RPBE//r2SCAN+rVV10 predicts that a neutral N atom on C's site in H-covered diamond(111) (0.88 nm² cell) (remark: r2SCAN+rVV10 missed its lab check; a carrier lies partly on the slab's underside; a state is metallic, and so sensitive to the k-mesh; may include the trapping of the dopant's carrier) has a segregation energy from the eighth atomic layer to the top atomic layer (negative if favourable) of -0.58 eV, a segregation energy from the eighth atomic layer to the fourth atomic layer (negative if favourable) of -0.05 eV and a segregation energy from the eighth atomic layer to the top atomic layer, with that site's H gone to the gas as ½ H2 (negative if favourable) of -3.07 eV.